Simulation summary

Calculations on the process H2O + Ge(OH)3(OSiH3) → SiH3(OH) + Ge(OH)4 in the aqueous phase (undissociated molecules at 1 mol/L in pure water, no explicit solvent) with PBE0-D3(BJ)/SMD//B3LYP-D4 (remark: checked against only a few measurements) yield a Gibbs free energy change for the reaction at 25 °C of 0.3 kJ mol⁻¹.
Calculations on a Ga atom (bonded to 4 O; 3.03 Å from the defect) at interstitial H (charge -1; as a hydroxyl; nearest metals Ga at 2.5 Å, Zn at 2.8 Å, In at 2.9 Å, Ga at 3.0 Å and Zn at 3.3 Å) in amorphous indium gallium zinc oxide with an atomic ratio of In:Ga:Zn = 1:1:2 with DFT-r2SCAN (remark: not checked against measurements; a learned potential made the glass; metals trap two of the electrons, and in HSE06 such forms are almost never as stable as charge +1; includes a lasting rearrangement of the glass; without the cell's charged background, about 0.2 eV higher per unit of positive charge; with the core hole its sign may differ) yield a Ga 1s binding energy shift without final-state effects, relative to the Ga average in the defect-free film of -0.02 eV and an initial-state Ga 1s core-level binding energy shift relative to the same atom in the defect-free structure of 0.04 eV.
With CCSD(T) with measured sublimation enthalpies and rev-vdW-DF2's formation energy of the solid, we obtain for the reaction 21/10 [AlCl3]2(g) + TiI4(g) + 7/2 H2(g) → TiAl(s) + 14/5 AlCl2I(g) + 2/5 AlI3(g) + 7 HCl(g) a ΔrH(298 K) of 9.52 eV.
Calculations on the reaction Si-C + HF → Si-F + H-C of one molecule with one Si-C bond in amorphous silicon oxycarbide with 9% C and no H (modelled as Si42C10O64) (at one 1.97 Å bond picked for a low transition state, with the attacked Si bonded to 2 O and 2 C, and the leaving C to 4 Si at angles of 84°, 104° and 129° to the bond) with r2SCAN+rVV10 (remark: this method missed its lab check on reaction energies; the glass is a bond-switching model) yield an energy of reaction from the separated gas molecule and glass, negative when energetically favored of -0.86 eV.